Q: What does a mean-field microkinetic model on optB88-vdW//rev-vdW-DF2 (worse than guessing on published processes) give for thermal ALD of RuAl on Al-terminated RuAl(100) using RuCl4 and then Al(C2H5)3 (doses: 10 Pa for 2 s then 100 Pa for 10 s, with 5 s purges) (remark: this model missed its lab check; growth from the precursor alone may be false; unlimited, CVD-like growth from an endless supply of gas, off the film's composition; the amount may depend on the film's assumed reach; the co-reactant alone keeps depositing its own metal)?
A: The net Al atom uptake per ALD cycle at 400 °C is 350000 atoms/nm² and the net Ru atom uptake per ALD cycle at 400 °C is 16 atoms/nm².